DFT results

| Formula | Space group | Case | Theory | Remark | Result |
|---|---|---|---|---|---|
| Zn4Hg2TeSSe4 | C2, #5 | - | r2SCAN meta-GGA | - | electron band mass 0.08 m_e |
| ordered Hg0.75Zn0.25Te | Pm, #6 | uniaxial strain ∥ [100]: -3.6% | PBE0-1/3 | - | theoretical min. direct gap 1.668 eV |
| V2NbCN2 | Amm2, #38 | - | HSE06 hybrid DFT | - | N(E) within ~0.2 eV of EF 0.446 states/eV per atom |
| ordered Hf0.5Ti1.5SiC3 | P3m1, #156 | biaxially strained by +1.5% in the (0001) plane | r2SCAN meta-GGA | without LO-TO splitting | highest-frequency Γ mode without LO–TO splitting 807 cm-1 |
| NiNb2Si2 | P4/mbm, #127 | - | r2SCAN meta-GGA | - | basal-plane resistivity due to electron-phonon scattering at 300 K 46.30 μΩ cm; ρc (phonon-limited, 300 K) 49.83 μΩ cm; electron-phonon coupling strength λ 0.512; electron MFP at 300 K 3.858 nm |
| CsAlS2 | Ama2 | - | r2SCAN meta-GGA | - | mass density 2.675 g/cm3; average nearest-neighbor distance ⟨dNN⟩ 2.579 Å; cell length a 5.843 Å; cell parameter along the b axis 12.72 Å; unit-cell edge length c 7.484 Å; average distance from the S site to its 2 nearest neighbors 2.257 Å |
| Al4NP2As | R3m | - | r2SCAN meta-GGA | - | minimum optical phonon frequency ω_min at the Γ point (imaginary modes negative) 75.52 cm-1 |
| Ga3In2As4Sb | R3m | - | rev-vdW-DF2 | - | theoretical band gap Eg 0.00 eV |